Simulation summary

At the r²SCAN+U level, CaMg14CoO16 (space group Pmmm) shows a field gradient Vzz (Ca) of -4.09 ×10²¹ V/m², a field gradient's asymmetry (Ca) of 0.02, a quadrupole coupling size (Ca) of 4.04 MHz, a highest NQR line (Ca) of 0.865 MHz, a field gradient Vzz (Co) of 10.3 ×10²¹ V/m² and a field gradient's asymmetry (Co) of 0.57.
At the r²SCAN level, Ni6AsTe2 (space group I4mm, tetragonal) shows a field gradient Vzz (As) of -2.70 ×10²¹ V/m², a field gradient's asymmetry (As) of 0.00, a quadrupole coupling size (As) of 20.3 MHz and a highest NQR line (As) of 10.2 MHz.